Relaxed structures from a DFT study of La on Al's site near the interface of amorphous Al2O3 on amorphous InGaZnO4

They can include metastable forms and reference structures, such as a clean host or a free molecule. Learned potentials proposed many of the starting structures, and made any amorphous part.

A periodic cell (Al103Ga40In40LaO316Zn40), relaxed in HSE06:
540
Lattice="11 11 0 -11 11 0 0 0 25.6374" pbc="T T T"
Ga -2.732 3.83 0.182
O -3.42 9.486 0.205
O 0.26 9.888 0.226
Ga -2.771 14.776 0.223
O 7.584 9.997 0.378
Zn 5.723 10.357 0.427
In 2.572 15.023 0.436
In 2.516 3.862 0.47
O 5.674 7.065 0.501
O -5.328 7.254 0.634
Zn -4.14 11.221 0.624
Zn -7.475 11.52 0.659
Zn 3.378 11.633 0.678
La -3.09 18.817 0.715
In 8.656 11.626 0.878
In 3.604 7.463 1.04
In -1.596 9.066 1.036
O -2.203 16.416 0.97
O -1.996 5.258 1.112
Ga -5.352 5.377 1.078
In -7.458 7.579 1.06
O 1.415 7.678 1.083
O -5.175 14.239 1.146
Ga -5.398 16.244 1.055
In -0.087 17.173 1.112
O 1.373 18.683 1.08
In -0.04 6.124 1.167
O 5.752 14.258 1.223
O 3.754 5.324 1.321
O 3.801 16.449 1.27
O 3.336 9.77 1.51
O 0.021 0.857 1.628
O -2.083 2.613 1.574
O -7.758 9.83 1.612
O 2.926 13.293 1.616
O -1.954 13.821 1.601
Zn -0.026 13.893 1.558
Zn -0.1 2.849 1.669
O 0.314 11.963 1.686
O -8.031 13.152 1.68
Zn 1.295 20.598 1.678
Zn 1.469 9.583 1.801
O 5.399 11.263 2.176
O 0.818 15.511 2.165
O 0.806 4.422 2.251
O -5.222 11.293 2.301
O -1.335 7.507 2.502
O -2.2 10.538 2.49
Ga 5.727 13.012 2.518
Ga -5.184 13.11 2.544
O -1.439 18.282 2.613
O 8.725 10.691 2.811
O -4.643 5.599 2.852
Zn -2.584 5.774 2.927
O -4.605 16.597 2.86
Zn -2.538 16.595 2.983
O -6.712 7.719 3.059
O 4.359 7.724 3.07
Ga -0.624 11.256 3.076
Ga 10.407 11.199 3.276
Ga 2.803 13.031 3.42
O 0.417 9.693 3.465
In -6.773 9.878 3.464
In 4.258 9.902 3.454
Ga -8.118 13.006 3.488
Zn -2.128 13.79 3.522
O 0.419 20.646 3.482
Zn -2.231 2.757 3.589
O 1.092 6.708 3.698
O 1.107 17.718 3.689
O 7.052 12.927 3.808
O -3.836 13.03 3.789
Ga -0.246 7.949 3.935
O 4.563 13.63 3.87
O -6.372 13.681 3.867
Ga 1.345 15.877 3.926
Ga -0.3 18.878 3.917
Ga 1.334 4.856 3.996
Zn 5.002 15.634 3.951
Zn -5.996 15.71 3.999
In -3.627 10.895 4.122
O 2.826 11.337 4.068
O -1.802 4.489 4.234
O -8.108 11.342 4.216
Zn 2.919 7.121 4.253
In -4.991 7.339 4.257
O 1.6 14.015 4.343
O -1.715 15.466 4.346
Zn 2.903 18.099 4.265
O 1.718 3.011 4.438
In 6.034 7.378 4.396
O -4.998 9.399 4.402
O 6.073 9.45 4.39
O -0.833 1.558 4.453
In 7.508 10.916 4.503
O -0.882 12.423 4.473
O 3.22 16.157 4.536
O 3.209 5.195 4.575
O -3.104 6.91 4.969
Zn -9.408 10.072 5.036
Zn 1.595 10.156 5.032
O 2.994 8.839 5.127
O -7.993 8.796 5.155
O -3.139 17.945 5.202
O -2.253 10.07 5.498
Ga -5.283 13.406 5.497
Ga 5.673 13.374 5.499
O -4.826 15.21 5.54
O 6.158 15.171 5.509
Zn 0.116 2.801 5.686
O -0.371 8.104 5.727
Zn 0.089 13.997 5.662
O -0.358 19.069 5.714
O 0.801 4.872 5.893
In -2.795 5.02 5.931
O 8.879 10.176 5.895
O -4.393 11.892 5.94
O 0.858 15.909 5.853
In -2.764 16.018 6.021
O -5.898 6.808 6.11
O 6.623 11.949 6.133
O 5.01 6.85 6.163
In 2.759 3.991 6.346
In 2.773 15.026 6.337
In -2.355 8.228 6.536
In -1.238 11.545 6.482
O -6.856 13.288 6.564
O 4.1 13.302 6.568
Zn 0.275 6.534 6.708
O 0.821 10.731 6.733
Zn 0.301 17.518 6.711
In -2.257 19.227 6.746
O -10.043 10.669 6.788
In -7.064 8.262 6.938
In 3.851 8.325 6.97
O -1.292 13.601 7.029
Zn -8.222 11.88 7.055
Zn 2.699 11.932 7.134
O -1.265 2.502 7.17
O 1.484 2.49 7.201
In 9.932 11.4 7.173
O 1.465 13.549 7.181
O -1.634 6.32 7.342
O -6.79 10.354 7.311
O 4.151 10.405 7.356
Zn -5.398 16.398 7.407
Zn 5.624 16.365 7.38
O -1.553 17.247 7.423
O 1.718 7.707 7.631
O 1.822 18.596 7.605
In -4.622 10.815 7.659
O -3.567 4.433 7.773
O -3.943 8.805 7.785
O -3.594 15.439 7.838
O 7.038 8.825 7.891
Ga 0.813 9.319 7.948
In 6.395 10.842 7.854
Ga 0.916 20.188 7.915
O 3.96 4.462 7.975
O 3.965 15.492 7.983
O -2.562 11.415 8.151
In -2.921 13.55 8.509
Ga -6.595 13.698 8.532
Ga 4.354 13.724 8.539
O -0.809 19.926 8.512
O 8.376 11.396 8.588
In 8.044 13.582 8.572
O -0.867 9.073 8.686
O -4.924 12.873 8.655
O 6.032 12.934 8.691
In 0.237 3.052 8.803
In 0.244 14.035 8.817
Zn -2.476 5.567 8.984
O -6.769 8.295 9.038
O 4.182 8.336 9.075
O -7.658 12.135 9.084
O 3.28 12.201 9.121
Zn -2.426 16.498 9.059
Ga -7.09 10.191 9.204
Ga 3.854 10.232 9.244
O -5.062 6.085 9.284
O 5.885 6.111 9.296
O -0.102 1.004 9.363
O -8.993 9.72 9.364
O 1.954 9.784 9.387
O -1.548 3.873 9.643
Zn 2.254 7.592 9.602
In -4.683 8.132 9.628
O -0.052 12.115 9.564
O -1.569 14.769 9.644
Zn 2.283 18.557 9.588
In 6.283 8.126 9.695
O -5.281 10.36 9.807
O 5.613 10.451 9.922
O 1.634 3.913 10.03
In -1.634 10.914 9.981
Zn -9.359 11.518 10.005
O 1.661 14.931 10.019
Ga -1.016 18.968 10.127
O -2.678 7.094 10.23
Ga -1.003 7.925 10.189
Zn 1.639 11.533 10.172
O -2.658 18.067 10.24
Ga 4.698 5.28 10.398
O 0.486 6.93 10.424
O -6.504 14.426 10.354
O 4.501 14.426 10.383
Ga 4.716 16.282 10.382
O 0.492 17.982 10.431
In 9.353 11.249 10.572
Zn -4.864 12.228 10.551
Zn 5.996 12.429 10.607
O -2.914 12.479 10.602
O 7.942 12.8 10.742
O 3.203 6.406 10.798
O 3.233 17.409 10.781
Ga 2.855 3.021 11.167
Ga 2.836 14.046 11.2
O -1.239 9.393 11.346
O -1.258 20.378 11.355
In 1.229 5.35 11.643
O -8.894 12.419 11.609
In 1.207 16.377 11.619
In -1.83 3.128 11.711
O 2.169 12.437 11.74
In -1.81 13.831 11.729
O -7.579 9.337 11.838
O 3.405 9.347 11.87
O -5.556 5.916 12.04
O 5.438 5.92 12.047
Zn -3.497 6.381 11.992
Ga -6.749 7.503 11.996
Ga 4.229 7.509 12.01
O -5.07 8.452 11.979
O 5.919 8.459 11.971
Zn -3.436 17.278 11.989
O -5.753 12.213 12.233
O -0.069 14.74 12.206
O -0.021 3.695 12.313
Zn 5.051 10.327 12.344
O 5.223 12.234 12.323
Zn -5.98 10.317 12.401
O -2.88 15.514 12.401
O -0.901 1.035 12.528
O 2.841 4.213 12.537
O -2.877 4.674 12.501
O 2.835 15.281 12.528
O -0.837 12.129 12.836
Ga 0.908 1.27 12.972
Ga -1.175 8.958 13.149
Ga 0.987 12.277 13.129
Ga -1.188 19.908 13.171
O -2.676 7.79 13.253
Ga -8.703 9.093 13.303
O -2.685 18.747 13.253
O 0.572 8.29 13.445
Ga 2.32 9.123 13.364
Zn 4.345 4.892 13.46
O 3.274 7.336 13.539
Zn 4.364 15.875 13.458
O 3.272 18.348 13.52
O 0.56 19.259 13.453
O 0.616 5.625 13.668
Ga -5.053 13.034 13.682
Ga 5.973 13.033 13.748
O 0.612 16.609 13.704
Ga 6.703 8.433 13.804
Ga -4.29 8.456 13.797
O -9.456 10.763 13.828
O -3.202 13.187 13.789
O 7.837 13.211 13.828
O 1.574 10.759 13.963
O -5.123 14.831 14.02
O 5.901 14.837 14.042
Al 0.031 14.994 13.96
Al 0.078 4.018 14.113
Al -3.242 4.093 14.121
O -4.743 10.204 14.066
O 6.293 10.193 14.074
Al -3.241 15.056 14.064
O 0.881 2.442 14.347
O 1.041 13.612 14.354
O 9.536 9.962 14.648
Al 0.684 6.998 14.675
O -1.47 9.938 14.652
Al 0.658 17.986 14.709
In -1.69 12.057 14.808
In 9.305 12.062 14.816
O -1.522 14.84 14.837
O -1.549 3.858 14.885
O -3.524 16.577 15.037
O -3.53 5.597 15.092
O 3.159 9.227 15.118
O -7.863 9.258 15.07
O -5.24 7.624 15.237
O 5.737 7.596 15.229
Al -7.334 7.527 15.325
O 4.144 5.693 15.377
Al 3.672 7.507 15.358
O -5.69 12.453 15.362
O 5.355 12.451 15.424
O 4.153 16.712 15.352
O -0.765 7.231 15.632
Al -9.034 10.477 15.562
Al 2.008 10.425 15.71
Al -4.816 10.942 15.665
Al 6.203 10.915 15.685
O -0.779 18.259 15.671
O 3.071 3.413 15.828
O 2.005 6.782 15.767
Al -5.154 16.696 15.836
O 2.007 17.782 15.778
Al -5.162 5.702 15.869
O 3.111 14.411 15.855
Al 1.411 2.529 16.08
O 0.698 4.266 16.085
Al 2.486 5.074 16.133
Al -2.326 6.494 16.071
Al -1.12 8.965 16.115
Al 1.439 13.531 16.11
Al 2.508 16.057 16.112
Al -2.357 17.503 16.051
O -3.183 11.315 16.212
O 7.836 11.319 16.239
Al -1.153 19.995 16.192
O 8.165 8.25 16.318
O -8.744 12.009 16.284
O 2.282 12.008 16.318
O 0.726 15.266 16.318
O 0.541 20.68 16.301
O -2.779 8.24 16.384
O 0.528 9.626 16.394
O -0.451 12.87 16.431
Al -6.394 13.772 16.395
O -0.475 1.881 16.489
Al 4.614 13.75 16.463
Al -1.191 3.579 16.695
Al -1.152 14.571 16.655
O 5.549 9.741 16.793
O -5.44 9.757 16.791
O -5.241 15.1 16.77
O 5.754 15.108 16.809
Al -4.457 8.227 16.934
Al 6.513 8.214 16.952
O -2.066 5.151 17.224
O -2.917 13.796 17.205
O -2.071 16.133 17.175
O -7.023 7.688 17.281
O 8.079 13.818 17.264
O -4.349 6.403 17.394
O 4.017 7.665 17.354
O -4.333 17.387 17.37
Al -3.712 4.333 17.649
Al -3.702 15.308 17.604
O 2.758 10.149 17.675
O -8.219 10.194 17.695
Al -6.776 9.324 17.839
Al -3.098 12.151 17.761
Al 7.877 12.16 17.791
O 2.563 5.236 17.911
Al 4.241 9.328 17.899
O -6.695 12.948 17.911
O 2.605 16.224 17.878
O 4.3 12.92 17.968
Al 1.049 20.609 17.994
O 1.547 2.587 18.06
Al 1.044 9.547 18.108
Al -8.343 12.065 18.118
O 1.553 13.542 18.076
Al 2.651 12.034 18.172
Al 2.74 17.901 18.304
O -0.867 20.077 18.302
O -0.671 3.508 18.514
Al 2.852 6.883 18.467
O -0.782 9.064 18.531
O -0.697 14.481 18.476
Al 1.129 15.307 18.464
O 1.375 18.982 18.517
Al -0.116 1.781 18.608
Al 1.16 4.324 18.629
O 1.44 7.917 18.608
O -4.513 11.546 18.639
Al -0.107 12.773 18.622
O -4.235 8.515 18.709
O 6.78 8.503 18.722
O 6.492 11.526 18.667
O -1.666 11.777 18.707
O 9.326 11.794 18.729
O 0.106 16.747 18.749
O 0.109 5.748 18.847
O -10.119 11.207 18.77
O 0.878 11.187 18.809
Al -3.773 6.807 19.149
Al -3.787 17.795 19.145
Al -1.534 5.061 19.227
Al -1.538 16.037 19.151
Al -0.293 18.413 19.164
Al -0.269 7.426 19.272
O -3.514 15.714 19.308
O -2.042 17.838 19.291
O -3.504 4.767 19.35
O -2.04 6.849 19.355
Al 9.446 10.228 19.517
Al 5.109 12.45 19.508
Al -5.879 12.517 19.451
O -6.431 9.347 19.619
O 4.601 9.474 19.625
Al -1.524 10.273 19.618
Al -4.613 9.974 19.78
Al 6.379 9.936 19.855
O 3.359 11.822 19.919
O -7.657 11.894 19.86
O 3.433 17.781 19.937
O 3.542 6.738 20.108
O -5.056 6.401 20.32
O 1.813 15.25 20.263
O 1.835 4.271 20.357
O 6.035 6.352 20.392
O 0.414 12.887 20.417
O -5.011 13.795 20.442
O 5.999 13.853 20.37
O 0.439 1.862 20.46
O 8.045 10.14 20.51
O -3.009 10.191 20.488
Al -10.011 11.162 20.637
Al -6.138 7.771 20.73
Al 0.931 11.182 20.69
O 1.951 9.701 20.767
O -8.894 9.762 20.842
Al -4.782 15.591 20.782
Al 6.163 15.652 20.762
O -1.187 4.71 20.949
Al -7.219 10.483 20.916
O -5.441 11.351 20.864
O -1.216 15.685 20.861
O 0.193 18.402 20.874
O -0.462 21.171 20.855
O 0.131 7.455 20.994
Al 3.646 10.291 20.958
O 5.73 11.411 20.96
Al 2.966 16.411 20.954
Al 2.943 5.448 21.118
O -0.594 10.352 21.062
Al 5.006 7.534 21.254
O -4.786 8.787 21.435
Al 1.269 13.997 21.4
Al 1.232 3.022 21.452
O 6.262 8.827 21.521
O 4.392 15.543 21.572
Al 1.781 19.029 21.649
O 4.353 4.523 21.684
Al 6.669 12.783 21.677
Al 0.122 16.705 21.694
Al 0.079 5.802 21.819
Al 1.663 8.172 21.778
Al -4.395 12.653 21.794
O -7.363 8.232 21.981
O 3.621 8.513 22.031
Al -3.409 9.634 22.117
O 1.878 17.186 22.089
O 1.848 6.311 22.196
Al 7.641 9.686 22.183
O -2.751 13.354 22.219
O 8.285 13.45 22.191
O -3.832 4.879 22.306
O -3.8 15.861 22.298
Al -2.114 4.276 22.412
O -8.391 13.365 22.412
Al -2.099 15.241 22.351
O 0.959 11.454 22.492
O 2.635 13.505 22.48
O 3.794 11.056 22.633
O -10.165 11.302 22.592
O 0.391 14.923 22.579
Al -0.254 20.856 22.574
O 0.467 4.002 22.668
O -7.174 10.913 22.727
Al -0.412 10.234 22.847
Al -6.928 14.259 22.878
Al 4.132 14.343 22.853
O -1.845 20.07 22.925
O -1.225 6 23.038
O -1.952 9.089 22.978
O -4.011 11.117 22.98
O 5.55 13.255 23.032
O -1.129 16.885 22.969
O 5.174 6.832 23.059
O 7.217 11.262 23.052
O -5.459 13.298 23.094
O 0.821 19.583 23.131
Al -8.617 11.781 23.233
O 0.755 8.852 23.27
Al 2.407 11.891 23.263
Al 5.333 11.232 23.522
O -5.963 6.494 23.558
Al -6.846 7.952 23.62
Al -4.429 16.903 23.645
Al -1.595 18.398 23.645
Al -4.436 5.799 23.704
Al 4.279 8.274 23.691
Al -5.67 10.899 23.695
Al -1.721 7.49 23.758
Al 8.447 12.612 23.754
Al -2.314 12.745 23.834
O -3.241 18.084 24.137
O -1.703 3.702 24.186
O -3.418 7.186 24.194
O -5.633 9.181 24.212
O -1.046 11.523 24.157
O -1.717 14.57 24.17
O 5.304 9.577 24.266
Al 0.077 14.918 24.275
Al 0.074 3.964 24.355
O 9.753 11.798 24.629
O -6.995 14.464 24.634
O 4.078 14.579 24.603
O 2.896 8.058 24.743
O 2.846 19.061 24.746
O 2.065 11.529 24.912
O -8.796 11.796 24.917
Al 1.028 19.353 24.949
Al 1.072 8.377 24.991
Al -5.313 13.686 24.968
O -4.459 15.616 24.972
O -4.369 4.698 25.134
O 4.991 12.01 25.14
O -3.52 13.001 25.14
O 7.414 13.157 25.102
Al 5.641 13.722 25.101
O -0.703 18.591 25.15
O 0.996 5.162 25.234
O -0.736 7.653 25.225
Al -4.456 8.256 25.167
O -5.812 11.829 25.218
O 0.969 16.108 25.189
O 0.507 13.549 25.283
Al 0.463 0.752 25.413
O 0.574 2.642 25.418
Al 0.371 11.727 25.461
O 0.54 20.959 25.555
